DFT results

bare RuAl(110) surface, surface Al atom (bonded to 6 Ru and 3 Al, and to O of the adsorbate; 0.1 Å above the adsorbate-free surface's top heavy atom) beside reacted MoOCl4 (split into Cl3MoO (on Al and Ru) and Cl (on Al and Ru)), coverage 1.00 × 10¹⁴ cm⁻² by r2SCAN ΔSCF on r2SCAN+rVV10 geometries (remark: its lab check passed, but had no case like this; its calibration, in a metal, may not carry over; other products may be lower) -> core-level Al 2p3/2 binding energy (from the Fermi level, calibrated to one measured line) 72.18 eV
a-Al₂O₃ functionalized with OH at 7.2 groups/nm², surface Al atom (bonded to 4 O, and to N of the adsorbate; 1.7 Å below the adsorbate-free surface's top heavy atom) beside intact adsorbed SiMe3(NMe2), coverage 0.90 × 10¹⁴ cm⁻² by r2SCAN ΔSCF on r2SCAN+rVV10 geometries (remark: its lab check passed, but had no case like this; one small patch, and a learned potential made the glass; the surface is metastable, as it has a lower form; its calibration, in a metal, may not carry over) -> core-level Al 2p3/2 binding energy (from the vacuum level of the adsorbate-free surface, calibrated to one measured line) 79.91 eV
bare NiAl(110) surface, surface Al atom (bonded to 6 Ni and 3 Al, and to Cl of the adsorbate; 0.1 Å above the adsorbate-free surface's top heavy atom; one of 4 alike) beside intact adsorbed ZrCl4, coverage 1.08 × 10¹⁴ cm⁻² by RPBE ΔSCF on r2SCAN+rVV10 geometries (remark: its lab check passed, but had no case like this; its calibration, in a metal, may not carry over) -> core-level Al 2p3/2 binding energy (from the Fermi level, calibrated to one measured line) 72.82 eV